DFT results

MACE-MPA-0+D3(BJ) (machine-learned potential) predicts that ordered Rb$_{0.75}$K$_{1.25}$PdSSe (P1) has a formation energy of -0.96 eV per atom. rVV10 gives the (010) surface plane of LiMgCl$_2$Br (P2$_1$/m) (11.3 Å thick) an ionization potential of 7.13 eV. HSE gives the (010) surface plane of Sr$_2$PdAuIn$_4$ (Amm2) (4.6 Å thick) a density of states within about 0.2 eV of the Fermi level of 0.655 states/eV per atom. MACE-MPA-0 (machine-learned potential) gives the (100) surface plane of MnNiCu$_2$ (I4/mmm) (3.5 Å thick) a surface energy of 1.62 J/m². GGA-PBEsol predicts that ordered Na$_{0.25}$Li$_{0.75}$O (Cm) (remark: doubtful) has a hole mass (harmonic mean over directions) of 2.167 m_e. SevenNet-l3i5+D3(BJ) (machine-learned potential) predicts that the neutral Cu interstitial in InGa$_5$As$_5$Sb (Pm) (24-atom cell, chemical potentials of the pure elements) has a formation energy of 1.10 eV. r²SCAN+SOC gives the (100) surface plane of Pt$_8$In (I4/mmm) (12.6 Å thick) a density of states within about 0.2 eV of the Fermi level of 1.130 states/eV per atom. GGA-PBEsol predicts that a (100) film of ZrAu2Al2 (about 8 Å thick) has a lattice constant a of 4.065 Å, a lattice constant b of 10.82 Å, a mean distance to the nearest neighbour of 2.598 Å and a height between the outermost atoms of 6.685 Å.